SiO2(101) (α-cristobalite) with a surface hydroxyl density of 4.9 nm⁻² in the form of single silanols, etch step (*NH)(*O)2SiF + H2O(g) → (*O)2SiF(OH)···*NH2 (H2O adding across the Si-N back bond; NH in place of one of the site's O neighbours), simulation cell with a 1.63 nm² cross-section parallel to the surface
functional: r²SCAN+rVV10
QTAIM charge of the reacting Si atom in the transition state: 3.34 e
QTAIM charge of the reacting N atom in the transition state: -1.86 e
QTAIM charge of the reacting O atom in the transition state: -1.31 e
QTAIM charge of the reacting H atom in the transition state: 0.57 e